Computed values

According to PET-OMAD-S (machine-learned potential), BaMg3La2 in P4/mmm (uniaxially strained by -1.5% along [110]) (remark: without LO-TO splitting) has a maximum zone-center phonon frequency (no LO-TO splitting) of 195 cm⁻¹.
According to r2SCAN, Ir2InGe in P4/mmm (remark: doubtful; without LO-TO splitting) has a maximum zone-center phonon frequency (no LO-TO splitting) of 240 cm⁻¹.